Calculations on a 5-layer stack of BN in Ab Ca Bc Ab Ba stacking (stacking written from the bottom layer up, anion sites capitalized) with r2SCAN+rVV10 (remark: not checked against measurements) yield a site-averaged electrostatic potential difference φ_5 − φ_4 (layers indexed bottom to top) of -26.9 mV and an upward e⁻ transfer (layer 4 → layer 5) of 0.14 ×10¹² cm⁻².

With r2SCAN+rVV10, we obtain for a 5-layer stack of WS2 in AbA BcB CaC AcA CaC stacking (sites lettered from the bottom, anions in capitals) (remark: not checked against measurements) a site-averaged electrostatic potential difference φ_5 − φ_4 (layers indexed bottom to top) of -6.9 mV and an upward e⁻ transfer (layer 4 → layer 5) of 0.07 ×10¹² cm⁻².